crystal & space group & system & functional & remark & result & measured \\
\hline
CuZnNI & R3m & - & LDA & doubtful: it includes the strain energy of another functional's geometry & energy of formation 0.25 eV/atom & - \\
Nb$_{13}$Mn$_{8}$Al$_{9}$ & R3m & - & PBE & - & lattice constant a 8.658 Å; lattice constant c 21.33 Å & - \\
B2 ruthenium monoaluminide & Pm$\bar{3}$m & ε_[110] = +1.2%, uniaxial & WC+SOC & - & density of states within about 0.2 eV of the Fermi level 0.801 states/eV per atom; mean Fermi velocity 5.402 10⁵ m/s & - \\
LiCuPbN$_{2}$ & P$\bar{4}$m2 & - & PBEsol & - & lattice constant a 3.741 Å; lattice constant c 4.573 Å; density 7.931 g/cm³; mean distance to the nearest neighbour 2.182 Å; shortest distance from Li to its first shell of neighbours 2.260 Å; longest distance from Li to its first shell of neighbours 2.287 Å & - \\
WV$_{3}$As$_{4}$ & P$\bar{3}$m1 & - & PBE & doubtful: it includes the strain energy of another functional's geometry & energy of formation -0.29 eV/atom & - \\
Au$_{2}$WS$_{4}$ & C2/m & - & LDA & doubtful: it includes the strain energy of another functional's geometry & energy relative to the P-42m order 93.77 meV/atom & - \\
β-NaFeO2-type zinc germanium dinitride & - & ε_[010] = +1.5%, uniaxial & PBE & - & calculated smallest direct gap 1.621 eV & ZnGeN2 (Pna21): band gap 3.4 eV (vapor-liquid-solid grown, photoluminescence) \\
NbMo$_{3}$S$_{8}$ & Imm2 & +2.4% isotropic strain within the (010) plane & GFN1-xTB (tight binding) & - & density of states within about 0.4 eV of the Fermi level 0.330 states/eV per atom; energy relative to the unstrained cell 10.87 meV/atom; mean in-plane stress, positive in tension 3.845 GPa & - \\
Ag$_{2}$Cu$_{3}$AuSn$_{2}$ & Pm & - & LDA & - & mean distance from the Au site to its 12 nearest neighbours 2.805 Å & - \\
SrTiO$_{2}$Se & Pmm2 & - & SevenNet-0 (machine-learned potential) & doubtful: it relaxed to a cell whose proportions differ from the given one's by over 8% & energy of formation -2.43 eV/atom & - \\
moissanite-6H (carborundum) & - & initial structure: P63mc & PBE & doubtful: it includes the strain energy of another functional's geometry & energy of formation -0.24 eV/atom & formation enthalpy -65.2 kJ/mol (6H, 298 K) \\
LiBiO$_{2}$ & P4mm & - & PBE & - & hole mass (harmonic mean over directions) 0.709 m_e & - \\